Q: What does vdW-DF-cx give for La2SbI2 (P-3m1)?
A: The atomic volume is 38.3 Å³ per atom.

Q: What does hybrid DFT (HSE06) give for K3CoO2(O2) (Pmmm)?
A: The atomic volume is 20.7 Å³ per atom.